First-principles data

1. ordered In1.5Ga0.5S3 in R3, no. 146, -3% biaxial strain in the (0001) plane: HSEsol calculated band-gap energy 1.38 eV
2. Ge4Si5C5 in Cm, no. 8, -3.6% uniaxial strain along [100], other dimensions held: PBE near-Fermi-level density of states (DOS, window half-width ≈ 0.4 eV) 0.150 states/eV per atom
3. ordered In0.5Ga0.5Sb in P3m1, no. 156: PET-OMAD-S (machine-learned potential) formation energy per atom -0.08 eV/atom
4. orthorhombic LaScO3 in Pnma, -2% biaxial strain in the (001) plane: PBEsol largest Sc–ligand distance in the first coordination shell 2.092 Å, lattice strain perpendicular to the (001) planes 1.680 %
5. WSn3Se3Te5 in P3m1, no. 156: r²SCAN+rVV10 near-Fermi-level density of states (DOS, window half-width ≈ 0.4 eV) 0.484 states/eV per atom
6. rocksalt zinc(II) oxide in Fm-3m, no. 225, +3% biaxial strain in the (001) plane: LDA elastic strain energy 14.50 meV per atom, direction-averaged in-plane stress σip (positive for tension) 7.647 GPa
7. ScInAlN3 in Imm2, no. 44, +0.8% uniaxial strain along [001]: SevenNet-l3i5+D3(BJ) (machine-learned potential) elastic strain energy 0.627 meV per atom, σ (uniaxial, tension positive) 2.313 GPa
8. ReSSe in P-3m1, no. 164: SCAN (remark: doubtful: it includes the strain energy of another functional's geometry) formation energy per atom -0.16 eV/atom
9. Fe2Co2BC in Pm, no. 6, +3% uniaxial strain along [100], other dimensions held: PET-OMat-S (machine-learned potential) elastic strain energy 7.844 meV per atom, σ (uniaxial, tension positive) 8.435 GPa
10. ordered Sc0.5Ga0.5N in P3m1, no. 156, at 5 GPa: PBEsol compression modulus 175 GPa
11. BaSr2Nb3O9 in P-3m1, no. 164: LDA near-Fermi-level density of states (DOS, window half-width ≈ 0.4 eV) 0.245 states/eV per atom
12. MgAl2HfO6 in I-42m, no. 121: PBEsol formation energy per atom -2.97 eV/atom